DFT results

Compound  Space group  Method  Remark  Energy of mixing from BaCu3O4 and BaPd3O4 in the Pm-3n structure [meV/atom]
BaCu₂PdO₄  Ama2  DFT-r2SCAN  doubtful: the cell and its end members may not have kept one structure  -14.34